First-principles data

According to HSE06, Co_i in α-Al2O3 (R-3c) (charge +1, spin 1, about S6 symmetry, nucleus: O with 4 Al at 1.88 to 2.03 Å and 1 Co at 2.05 Å, 2.05 Å from the atom with the most spin, mean of 6 alike) has an a_iso(¹⁷O) of -19.0 MHz, a ¹⁷O anisotropic hfi parameter (A∥ − a)/2 of -3.94 MHz, a nuclear quadrupole coupling constant of ¹⁷O of 1.74 MHz, a nuclear quadrupole coupling asymmetry η of 0.28, an atomic spin population (Voronoi partitioning) of 0.029 electrons and a N_s↑ − N_s↓ in the atom's PAW sphere of 0.004 electrons. According to PBEsol on HSE06 geometries, Au_Ga in beta-Ga2O3 (C2/m) (charge -1, spin 1/2, on the Ga site with 6 O at a mean 2.00 Å, about C1 symmetry, nucleus: O with 2 Ga at 1.80 Å and 1 Au at 2.09 Å, 2.09 Å from the atom with the most spin) has an a_iso(¹⁷O) of -77.5 MHz, a ¹⁷O anisotropic hfi parameter (A∥ − a)/2 of -12.8 MHz, a nuclear quadrupole coupling constant of ¹⁷O of 7.51 MHz and an atomic spin population (Voronoi partitioning) of 0.086 electrons. At the HSE06 level, the F_O-Sc_Hf complex in ordered Hf0.5Zr0.5O2 (Pc) (polar orthorhombic phase, Hf and Zr in alternate (001) planes, charge -1, spin 1/2, on the O site with 2 Hf and 1 Zr at a mean 2.11 Å, about C1 symmetry, nucleus: O with 2 Hf at 2.03 to 2.16 Å and 1 Zr at 2.12 Å, 3.51 Å from the atom with the most spin) shows an a_iso(¹⁷O) of -22.2 MHz, a ¹⁷O anisotropic hfi parameter (A∥ − a)/2 of -3.40 MHz, a nuclear quadrupole coupling constant of ¹⁷O of 1.75 MHz, a nuclear quadrupole coupling asymmetry η of 0.47, an atomic spin population (Voronoi partitioning) of 0.052 electrons and a N_s↑ − N_s↓ in the atom's PAW sphere of 0.002 electrons. At the HSE06 level, the Nb_Hf-Si_Hf complex in monoclinic HfO2 (P21/c) (charge -1, spin 1, about C1 symmetry, nucleus: O with 1 Si at 1.86 Å, 2 Hf at 2.23 to 2.36 Å and 1 Nb at 2.24 Å, 2.24 Å from the atom with the most spin) shows an a_iso(¹⁷O) of -1.06 MHz, a ¹⁷O anisotropic hfi parameter (A∥ − a)/2 of 1.42 MHz, a nuclear quadrupole coupling constant of ¹⁷O of -4.09 MHz, a nuclear quadrupole coupling asymmetry η of 0.05, an atomic spin population (Voronoi partitioning) of 0.048 electrons and a l = 1 component of the spin population in the atom's PAW sphere of -0.006 electrons. According to DD-PBE0 on HSE06 geometries, the Ge_Si-S_O complex in alpha-quartz SiO2 (charge +1, spin 1/2, about C1 symmetry, nucleus: O with 1 Si at 1.63 Å and 1 Ge at 1.72 Å, 3.0 Å from the atom with the most spin) has an a_iso(¹⁷O) of -5.89 MHz, a ¹⁷O anisotropic hfi parameter (A∥ − a)/2 of -3.45 MHz, a nuclear quadrupole coupling constant of ¹⁷O of -6.75 MHz and an atomic spin population (Voronoi partitioning) of 0.018 electrons. According to HSE06, Ti on Y's site in cubic Y2O3 (Ia-3) (charge +2, spin 1/2, on the Y site with 6 O at a mean 2.28 Å, about C1 symmetry, nucleus: O with 4 Y at 2.21 to 2.38 Å, 2.75 Å from the atom with the most spin) has an a_iso(¹⁷O) of -14.7 MHz, a ¹⁷O anisotropic hfi parameter (A∥ − a)/2 of -13.9 MHz, an atomic spin population (Voronoi partitioning) of 0.080 electrons, a N_s↑ − N_s↓ in the atom's PAW sphere of 0.002 electrons and a l = 1 component of the spin population in the atom's PAW sphere of 0.074 electrons. At the HSE06 level, the Mg_Zr-v_O complex in monoclinic ZrO2 (charge +1, spin 1/2, on the O site with 3 Zr at a mean 2.09 Å, about C1 symmetry, nucleus: O with 1 Mg at 2.19 Å and 2 Zr at 2.21 to 2.31 Å, with the most spin) (remark: this charge is never the stable one) shows an a_iso(¹⁷O) of -44.3 MHz, a ¹⁷O anisotropic hfi parameter (A∥ − a)/2 of -124 MHz, a nuclear quadrupole coupling constant of ¹⁷O of -14.4 MHz, a nuclear quadrupole coupling asymmetry η of 0.10, an atomic spin population (Voronoi partitioning) of 0.842 electrons and a N_s↑ − N_s↓ in the atom's PAW sphere of 0.012 electrons. At the r2SCAN on HSE06 geometries level, the F_O-Hf_Ge complex in alpha-quartz GeO2 (P3121) (charge 0, spin 1/2, about C1 symmetry, nucleus: O with 2 Ge at 1.74 to 1.77 Å, 1.77 Å from the atom with the most spin, the higher in isotropic coupling's size of 2 such) (remark: this charge is never the stable one; in a test radical the isotropic part was over 25% off the all-electron value) shows an a_iso(¹⁷O) of -74.2 MHz and a ¹⁷O anisotropic hfi parameter (A∥ − a)/2 of -24.2 MHz. According to r2SCAN on HSE06 geometries, Ag on Zn's site next to Sn on Zn's site in wurtzite ZnO (P63mc) (charge +2, spin 1/2, about C1 symmetry, nucleus: O with 3 Zn at 1.98 Å and 1 Ag at 2.15 Å, 2.15 Å from the atom with the most spin) (remark: in a test radical the isotropic part was over 25% off the all-electron value) has an a_iso(¹⁷O) of -49.3 MHz and a ¹⁷O anisotropic hfi parameter (A∥ − a)/2 of -33.7 MHz. According to r2SCAN on HSE06 geometries, the Al_Si-Ti_Hf complex in HfSiO4 (I41/amd) (charge +2, spin 3/2, about C1 symmetry, nucleus: O with 1 Si at 1.66 Å and 1 Hf at 2.11 Å, 3.49 Å from the atom with the most spin) (remark: in a test radical the isotropic part was over 25% off the all-electron value) has an a_iso(¹⁷O) of -26.3 MHz and a ¹⁷O anisotropic hfi parameter (A∥ − a)/2 of -29.9 MHz. At the HSE06 level, Pd_Mg in MgO (charge +1, spin 1/2, about D4h symmetry, nucleus: O with 5 Mg at 2.05 to 2.11 Å and 1 Pd at 2.21 Å, 2.21 Å from the atom with the most spin, mean of 2 alike) shows an a_iso(¹⁷O) of -73.6 MHz, a ¹⁷O anisotropic hfi parameter (A∥ − a)/2 of -25.4 MHz, a nuclear quadrupole coupling constant of ¹⁷O of -2.82 MHz, a nuclear quadrupole coupling asymmetry η of 0.00, an atomic spin population (Voronoi partitioning) of 0.148 electrons and a N_s↑ − N_s↓ in the atom's PAW sphere of 0.010 electrons.